Calculated properties

Compound; Symmetry; Case; Method; Electron band mass [m₀]
CdZn₃SSe₃; R3m; +2% strain along the [11̄00] axis, no transverse cell relaxation; revTPSS; 0.11
ScTeCl; -; freestanding sheet, uniaxial strain ε_xx = +2%, x ∥ shortest lattice vector; DFT (PBEsol); 0.84
tungsten molybdenum sulfide WMo₂S₆; -; freestanding sheet, in-plane strain: +3.6%, biaxial; TPSS; 0.35
SiP₂O₇; P6₃/m; under biaxial strain of +2% in the (0001) plane; DFT-LDA; 0.69